First-principles data

formula	case	functional	remark	lg(A/s⁻¹) for the forward reaction of the adsorbed reactant, T = 250 °C	log10[k(250 °C)/s⁻¹] for the adsorbed precursor state reacting
amorphous SiO2 with 4.1 OH per nm²	reaction nPrCOOH → C4H7O2* + H* (by O-H scission, opening one of the surface's Si-O bonds; nPrCOOH = butanoic acid), 1.45 nm² cell, gas at 10 Pa	transition-state theory on r2SCAN+rVV10	this method missed its lab check on sticking probabilities; one patch of a glass that a learned potential made; the slab has a lower form; with estimated vibrations	12.6	1.7
bare Cu(111) surface	reaction [C4H9S]* + Hf(NMe2)4 → NMe2* + [C4H9S]Hf(NMe2)3* (Hf(NMe2)4 = tetrakis(dimethylamido)hafnium) at a full inhibitor layer of diethyl sulfide (bound by Et2S → C4H9S* + ½ H2; 2.7 per nm²), less one molecule per cell,, 1.48 nm² surface unit cell, gas-phase pressure of 10 Pa	transition-state theory on r2SCAN+rVV10	not checked against measurements; with estimated vibrations	9.9	-5.9